Task: estimate the r2SCAN-D4//PBE0-D3(BJ) result for the gas-phase reaction HfCl4 + H2S → HfCl3(SH) + HCl (remark: not checked against measurements).
Answer: reaction enthalpy ΔH_r at T = 298 K 65.6 kJ/mol